compound & space group & system & functional & remark & surface energy σ [J/m^2] \\
\hline
(100) Cs2PdS2 surface & Cmc21, No. 36 & 5.5 Å thin film & r²SCAN+D3(BJ) & - & 0.71 \\
Fe2PtPdNi2 & P4/mmm & (101) surface, 5.1 Å film & DFT-PBEsol & - & 2.30 \\
(11-20) La2Al2Se surface & R-3m, No. 166 & 8.7 Å thin film & DFT-PBEsol & - & 1.22 \\
(110) Ir2ZnGa surface & P4/mmm, No. 123 & 8.5 Å thin film & HISS & doubtful: it includes the strain energy of another functional's geometry & 2.25 \\
(010) ordered Mg0.25Zn0.75S0.25Se0.75 surface & Cm, No. 8 & 8.0 Å thin film & PET-OMAD-S (machine-learned potential) & - & 0.39 \\
Cd4S3Se & Pmn21 & (110) surface, 10.9 Å film & DFT-PBEsol & - & 0.37 \\
(10-11) Co2Al3 surface & R-3m, No. 166 & 7.1 Å thin film & DFT-r2SCAN & - & 1.51 \\
(110) Zr3In2Al surface & P4/mmm, No. 123 & 6.5 Å thin film & DFT-r2SCAN & - & 1.44 \\
(001) Pd5Se2 surface & C2/c, No. 15 & 13.6 Å thin film & mBEEF & doubtful: it includes the strain energy of another functional's geometry & 0.63 \\
Sc4AgCu & P4/mmm & (110) surface, 9.1 Å film & DFT-r2SCAN & doubtful & 1.23 \\
(001) LaRhSi2 surface & Cmcm, No. 63 & 4.2 Å thin film & HSE12s+SOC & doubtful: it includes the strain energy of another functional's geometry & 1.43 \\
MgCdZn3Te5 & Imm2 & (100) surface, 8.8 Å film & DFT-r2SCAN & - & 0.31 \\
(311) Cu3Au-type PdCu3 surface & - & 4.4 Å thin film & DFT-r2SCAN & - & 1.81 \\
(10-10) Sc2S surface & P63/mmc, No. 194 & 5.9 Å thin film & PET-OMat-S (machine-learned potential) & - & 0.98 \\
(110) Rb2VF2Cl4 surface & C2/m, No. 12 & 5.6 Å thin film & LDA+U & doubtful: it includes the strain energy of another functional's geometry & 0.13 \\
(001) pyrite-type GeN2 surface & - & 9.4 Å thin film & revTPSS & doubtful: it includes the strain energy of another functional's geometry & 1.75 \\
(100) SrCuMnGe2 surface & I-4m2, No. 119 & 4.2 Å thin film & DFT-HSE06 & doubtful: it includes the strain energy of another functional's geometry & 0.98 \\
LaAuS2 & C2/m & (010) surface, 11.5 Å film & r²SCAN+D3(BJ) & - & 0.69 \\
(100) TaNbNi surface & Fddd, No. 70 & 5.0 Å thin film & DFT-PBEsol & - & 2.69 \\
(11-20) CrMo2CN2 surface & P-6m2, No. 187 & 7.0 Å thin film & DFT-PBEsol & - & 2.90 \\
(10-10) Sc3NiGa3Ge2 surface & P-62m, No. 189 & 11.4 Å thin film & SevenNet-0 (machine-learned potential) & - & 0.98 \\
Hf2PdNi3Al2 & P3m1 & (11-20) surface, 4.1 Å film & PET-OMat-S (machine-learned potential) & - & 1.84 \\
(001) CsF2 surface & I4/mmm, No. 139 & 17.8 Å thin film & DFT-r2SCAN & - & 0.14 \\
(100) Hf2MoZn2 surface & Cmmm, No. 65 & 5.4 Å thin film & DFT-r2SCAN & - & 1.88 \\
(11-20) SrZnGa surface & P63/mmc, No. 194 & 9.1 Å thin film & HISS+SOC & doubtful: it includes the strain energy of another functional's geometry & 0.90 \\
(110) Zr5Ru4Ni surface & P4/mmm, No. 123 & 9.1 Å thin film & DFT (LDA) & doubtful: it includes the strain energy of another functional's geometry & 2.37 \\
MgZn2Te3 & Cmc21 & (010) surface, 11.4 Å film & r²SCAN+SOC & doubtful: it includes the strain energy of another functional's geometry & 0.36 \\
(010) Pd2Ni surface & Immm, No. 71 & 9.2 Å thin film & DFT-PBEsol & - & 2.09 \\
(100) SrZn3 surface & Pmmn, No. 59 & 4.3 Å thin film & PET-OMAD-S (machine-learned potential) & - & 0.79 \\
(010) PbCd2SeTe2 surface & Cm, No. 8 & 4.5 Å thin film & DFT-PBEsol & - & 0.22 \\
BaIr4In6 & I-42m & (001) surface, 9.9 Å film & optB88-vdW & doubtful: it includes the strain energy of another functional's geometry & 1.38 \\
(100) SrLa2S2F4 surface & I4/mmm, No. 139 & 8.0 Å thin film & r²SCAN+SOC & - & 0.78 \\